With r2SCAN+rVV10, we obtain for an Y_Hf + V_O complex at the (100)-plane 180° domain wall in Pca2₁ orthorhombic HfO2 (with the tetragonal pattern reversed and the polar layers in register, charge +1, defect at (0, 0, 0) and (-0.25, -0.25, 0.25) of the non-polar parent's cell, 3-fold O site, one defect per 51 Å² of wall) (remark: not checked against measurements; uncorrected for its images' field, which can attract the wall) a defect energy offset between the two domains, magnitude of 0.001 eV.

Calculations on the dissociation of adsorbed CH2 into adsorbed CH and H on Pt(111) with harmonic transition-state theory on optB88-vdW//rev-vdW-DF2 (remark: the same calculation in rev-vdW-DF2 missed its lab check on barriers) yield a log10 k_fwd (s⁻¹) at 200 °C of 11.0, a log10 k_fwd (s⁻¹) at 300 °C of 11.3, a log10 k_fwd (s⁻¹) at 400 °C of 11.6 and a log10 of the reverse rate constant in s⁻¹ at 300 °C, per site at unit coverages of 5.9.

With r2SCAN+rVV10, we obtain for the polar Pca2₁ phase of HfO2 with 3.12 cat.% Sc and 3.12 cat.% Nb (stress-free, one quasi-random Hf30ScNbO64 cell) a cell volume normalised by the number of cation sites of 33.02 Å³ and an average anion off-centering along the polar direction, relative to the fluorite sites of 0.287 Å.

Calculations on Pd3Bi in Pmma, #51 (r2SCAN structure, axes c < b < a) with HSE06 + Boltzmann transport with a constant mean free path (remark: the same calculation in r2SCAN missed its lab check) yield a Hall carrier concentration nH at 295 K (from the magnitude of the mean RH) of 13.9 ×10²² cm⁻³ and a Hall mobility at 295 K divided by the mean free path in nm of 0.238 cm²/Vs.

With r²SCAN, we obtain for an In atom (neighbours O at 2.02, 2.08, 2.10 and 2.12 Å; nearest metal Zn at 2.88 Å; 2.63 Å from the defect) at an O vacancy (charge +1; the missing O was bonded to 1 In and 3 Zn; nearest metals Zn at 1.9 Å, Zn at 1.9 Å, Zn at 2.5 Å, In at 2.6 Å and In at 3.3 Å) in amorphous InZnO_x (In/Zn = 1/3) (remark: a learned potential made the glass; it may ionize in a larger cell; this form is never the stable one in HSE06) a s-orbital spin population in the atom's PAW sphere of 0.003 electrons, an on-site p spin magnetisation within the PAW radius of -0.002 electrons and a d-orbital spin population in the atom's PAW sphere of 0.001 electrons.

Calculations on NbPd2 in Immm, #71 with LAK (remark: not checked against measurements) yield a ρλ along the a axis at constant λ of 6.18 ×10⁻¹⁶ Ω m², a ρλ along the b axis at constant λ of 8.25 ×10⁻¹⁶ Ω m², a (ρ₀λ)_c, constant mean free path of 15.1 ×10⁻¹⁶ Ω m² and a direction-averaged ρ₀λ product (constant mean free path approximation) of 8.60 ×10⁻¹⁶ Ω m².

Calculations on CoSi2 in Fm-3m, #225 (fluorite-type structure, under a constant hydrostatic pressure of 8 GPa, in tension along [100], other stresses relaxed, stress and strain counted from the hydrostatic state) with r²SCAN (remark: run without spin, though a magnetic state lies lower at the highest stress; past the first instability in r2SCAN) yield a frequency of the softest non-translational phonon mode in a small supercell under 15% tensile strain (negative values denote imaginary modes) of -1.89 THz, a frequency of the softest non-translational phonon mode in a small supercell under 17.5% tensile strain (negative values denote imaginary modes) of -2.32 THz, a frequency of the softest non-translational phonon mode in a small supercell under 20% tensile strain (negative values denote imaginary modes) of -2.91 THz, a frequency of the softest non-translational phonon mode in a small supercell under 32.5% tensile strain (negative values denote imaginary modes) of -1.47 THz and a frequency of the softest non-translational phonon mode in a small supercell under 50% tensile strain (negative values denote imaginary modes) of -5.43 THz.

With r2SCAN+rVV10, we obtain for the reaction Si3H8(g) + H* → SiH3* + Si2H6(g) (exchange with a surface group; the molecule's Si atom gives one of its own H atoms to the leaving group, and takes the surface's) at a surface Si atom on H-covered Si0.5Ge0.5(001)-2×1, coherently strained to Si (−2.0% in-plane strain) (2.36 nm² cell) (remark: one random arrangement of the alloy) a ΔZPE‡ (transition state minus adsorbed state) of -0.04 eV, a zero-point energy correction to the transition-state energy relative to the separated reactants of -0.01 eV, a zero-point correction to E_ads before reaction of 0.04 eV and a difference in zero-point energy between the separated products and the separated reactants (products minus reactants) of 0.00 eV.

With r2SCAN on r2SCAN+rVV10 geometries, we obtain for a polar o-phase (Pca21) ZrO2 (101) film with 8 layers of metal ions and vacuum on both sides (polar axis c, with 3 H2O taken up on each face and 1 × (H⁺ taken off on the positive face and H⁺ added on the negative face) per 37 Å² cell) (remark: not checked against measurements) a γ_surf (mean of both faces, relative to the crystal and free H2O at 0 K) of -0.2 J/m2, a formation energy relative to monoclinic P21/c bulk and gas-phase H2O at 0 K of 6.1 meV per cation, an energy of the parent bulk crystal relative to the bulk monoclinic (P21/c) phase of 50.0 meV per cation and an energy change per cell on H2O uptake, relative to the bare film (negative if favourable) of -9.502 eV.

With ωB97M-V//ωB97X-D3(BJ), we obtain for the fragmentation of gaseous V(SiH3)Cl3 into VCl3 and SiH3⁻ upon electron capture (remark: not checked against measurements) a 0 K thermochemical threshold energy of -0.09 eV.

With ωB97X-D3(BJ), we obtain for the reactant-side complex in the gas-phase protolytic ligand exchange TaCl5 + CH3CH(CH3)OH → Ta(CH3CH(CH3)O)Cl4 + HCl (singlet) a ΔS(298 K, 1 bar) relative to separated reactants of -163.1 J/(mol K) and a q_Hirshfeld (first reactant fragment) of -0.25 e.

Calculations on Mo_2/Si(100)-(2×1) with each dimer capped by one OH and one H, all OH groups lying along one side of the row (lowest form found, including any reaction with the surface) with HSE06+D3(BJ)//r2SCAN+rVV10 (remark: the same calculation in r2SCAN+rVV10 missed its lab check; an atom lies within the surface; includes the cost of raising sunken adatoms to the surface; it reacts with the surface, and a lower structure may well be missing) yield a −E_form per atom of the adsorbed cluster, relative to isolated adatoms (positive = stable) of 0.53 eV.

With r2SCAN+rVV10, we obtain for a free-standing rutile (P42/mnm) TiO2(001) slab with 10 cation layers (2×2 cell, with 2 NH3 taken up on each face per 84 Å² cell) (remark: not checked against measurements; sensitive to the arrangement of H; the k-mesh can miss a band edge) an electron affinity from the bulk CBM, averaged over both surfaces of 3.15 eV.

With LAK on r2SCAN geometries, we obtain for an O atom (bonded to 1 In, 1 Ga and 1 Zn; 3.37 Å from the defect) at interstitial H (charge +1; as a hydroxyl; nearest metals Ga at 2.4 Å, In at 2.6 Å, Zn at 2.8 Å, Ga at 3.2 Å and Zn at 3.3 Å) in low-density a-InGaZnO4 (ρ = 4.75 g/cm³) (remark: such values missed their lab check; a learned potential made the glass) a nuclear quadrupole coupling constant C_Q of ¹⁷O of 3.44 MHz.

Calculations on SiHF adsorbed on Ru/Si-terminated CsCl-type RuSi(110) with rev-vdW-DF2 yield a sum of net atomic Bader charges over the adsorbate of 0.25 e, a Δφ on adsorption at 0.97 nm² per adsorbate of 0.28 eV and a highest unscaled harmonic adsorbate frequency ω_max of 2086 cm^-1.

Calculations on tetragonal P42/nmc HfO2 containing 12.5 Al atoms per 100 cation sites and 3.12 compensating vacancies per 100 O sites (dopants successively filling adjacent cation sheets normal to the polar phase's [010] direction) (stress-free, Hf28Al4O62 cell) with r2SCAN+rVV10 (remark: not checked against measurements; the tetragonal cell is distorted, and is tetragonal only on average) yield an average high-frequency dielectric constant ε∞ of 4.56.

Calculations on an interface-adjacent O vacancy in the Al2O3/4H-SiC(0001) heterostructure (0.5 Å into the amorphous Al2O3 from interface 2, the C face, (000-1), of 4H-SiC against Al2O3, at a site bonded to 1 Al + 1 C) with HSE (remark: one site in one model; a metastable level; includes a wider rearrangement of the stack; the carrier is trapped on other atoms nearby; not converged with the cell's size; this method missed its lab check) yield a Fermi level above the 4H-SiC VBM at which charge states 0 and -1 have equal formation energy of 1.95 eV, a (0/-1) level below EC of 4H-SiC of 1.19 eV, an Et − Ev (0/-1), a-Al2O3 of 4.34 eV, an energy from the 0/-1 transition level up to the amorphous Al2O3 CBM of 1.09 eV, a Fermi level above the 4H-SiC VBM at which charge states -1 and -2 have equal formation energy of 1.18 eV and a (-1/-2) level below EC of 4H-SiC of 1.96 eV.

Calculations on one NH3 molecule in SiO2 (amorphous, densified) (at one cell's lowest site, centred 1.84 Å from the nearest atom of the undisturbed glass, closest contact H to O 1.84 Å) with r2SCAN on r2SCAN+rVV10 geometries (remark: not checked against measurements; the glass is a bond-switching model) yield an incorporation energy relative to the isolated gas species (negative if bound) of -0.36 eV.

With r2SCAN-D4//ωB97X-D3(BJ), we obtain for the gas-phase dissociative electron attachment e⁻ + SnH2Me → SnHMe⁻ + H (remark: not checked against measurements) a 0 K thermochemical threshold energy of 1.02 eV.

With HSE, we obtain for N on O's site in amorphous Ga-Zn oxide (Ga:Zn = 2:1) (at an O site originally bonded to Ga at 1.83 Å, Ga at 1.94 Å, Zn at 2.09 Å, Fermi level at the conduction band minimum, against ½N2 and ½O2) (remark: a learned potential made the glass; not checked against measurements, and a related check on crystals missed; a single hole may be bound too weakly; one site in one model) a ΔEf (charge 0) of 4.84 eV.

With optB88-vdW//rev-vdW-DF2, we obtain for the reaction Ru(EtCp)(dmpd)* + H* → Ru(EtCp)* + Hdmpd* on Ru(10-15) (Hdmpd: 2,4-dimethyl-1,3-pentadiene, dmpd: 2,4-dimethylpentadienyl) (remark: this method puts whole depositions too far uphill) a ΔE_rxn (species adsorbed separately) of -1.73 eV.

With HISS, we obtain for N occupying the oxygen site in amorphous 2:1:1 In-Ga-Zn oxide (at an O site originally bonded to Ga at 1.79 Å, Zn at 1.93 Å, In at 2.08 Å) (remark: a learned potential made the glass; not checked against measurements, and a related check on crystals missed; a single hole may be bound too weakly; one site in one model) an effective electron–electron correlation energy U of 1.04 eV.

With PW6B95-D3(BJ)//ωB97X-D3(BJ), we obtain for the product complex of the gas-phase silylation Cu(P(CH3)3)Cp + SiH4 → Cu(P(CH3)3)(SiH3) + CpH (singlet) (remark: not checked against measurements) an enthalpy minus the summed enthalpies of the isolated reactants, all at 298 K of 40.8 kJ/mol.

With r2SCAN+rVV10, we obtain for cation–anion codoped Pca2₁ HfO2 (La on 6.25% of cation sites, F on 3.12% of anion sites) (stress-free, one quasi-random Hf30La2O62F2 cell, single domain, axis 1 the long one and 3 along the polarization as counted from fluorite) (remark: not checked against measurements) a C11 of 362 GPa, a C22 of 393 GPa, a C33 of 385 GPa, a C23 of 137 GPa, a C13 of 113 GPa and a C12 of 148 GPa.

With RPBE, we obtain for C-doped Σ5 (310)[001] symmetric tilt grain boundary of bcc Nb (one solute atom per 0.86 nm²) (remark: only its sign in r2SCAN was checked against measurements; the two sides sheared, so it depends on the coverage) an effect of solute on work of separation, per solute atom, Rice-Wang (positive = cohesion-enhancing, negative = embrittling), ground-state solute site on either fracture surface of 0.71 eV.

With r2SCAN+rVV10, we obtain for one HCl molecule in porous organosilicate glass (SiCOH) with two methyl groups to three Si (modelled as Si27C18O45H54) (at one cell's bottleneck, centred 3.03 Å from the nearest atom of the undisturbed glass, closest contact H to H 2.36 Å) (remark: not checked against measurements; the glass is a bond-switching model; the gas only turns or shifts at the saddle; the top is approximate, as no saddle converged) a permeation energy barrier ΔE_perm (top of the easiest pathway through the glass, with the free gas as zero) of -0.22 eV, an energy barrier for diffusion along the easiest path through the glass (highest point minus lowest-energy site) of 0.20 eV and a ZPVE contribution to the permeation energy barrier of 0.02 eV.

With PW6B95-D3(BJ)//ωB97X-D3(BJ), we obtain for the addition RuOF4(g) + H2O(g) → Ru(OH)2F4(g) (remark: not checked against measurements; spin-contaminated) an enthalpy of activation at 298 K (triplet pathway, from separated reactants) of 109.1 kJ/mol.

With r2SCAN with semicore states, we obtain for an O atom (bonded to 2 In, 1 Ga and 1 Zn at 1.88 to 2.37 Å) in amorphous In-Ga-Zn oxide (In:Ga:Zn = 2:1:2) (defect-free, quenched sample 4) (remark: such values missed their lab check; a learned potential made the glass) a nuclear quadrupole coupling constant C_Q of ¹⁷O of 2.36 MHz.

With HSE06-D3(BJ)//r2SCAN+rVV10, we obtain for the reaction Sn (second layer) + Ge (top layer) → Sn (top layer) + Ge (second layer) (direct exchange between the top two layers; the two bonded atoms swap places directly, with no adatom or vacancy to help) on clean Ge(001)-2×1 (2.56 nm² cell) (remark: not checked against measurements; a bare dimer is flat rather than buckled in some state) a reaction energy (ΔE_rxn) of -0.18 eV and a ΔEr to the product at the lowest-energy site found of -0.27 eV.

Calculations on an O atom (neighbours Ga at 1.87 Å (which has 4 O), Zn at 2.03 Å (4 O), In at 2.26 Å (6 O), In at 2.61 Å (6 O)) in a-In–Ga–Zn–O with cation ratio In:Ga:Zn = 2:2:1 (defect-free, quenched sample 8) with HSE06 ΔSCF on r2SCAN geometries (remark: not checked against measurements; a learned potential made the glass) yield an O 1s core-level binding energy shift relative to the O average in the defect-free film of -0.42 eV.

Calculations on an extra Al atom in amorphous SiO2 with one OH group to six Si (charge +2, Fermi level at mid-gap, mean over cells' lowest sites) with HSE06 on r2SCAN geometries (remark: not checked against measurements; the glass is a bond-switching model) yield an insertion energy relative to an isolated Al atom of -1.88 eV.

Calculations on a polar o-phase (Pca21) HfO2 (110) film with 8 layers of metal ions and vacuum on both sides (polar axis c, at +1.5% biaxial strain, bare) with r2SCAN+rVV10 (remark: the same calculation in HSE06 missed its lab check; the k-mesh can miss a band edge) yield a mean bulk-based ionization potential (IP) of the top and bottom surfaces of 6.24 eV.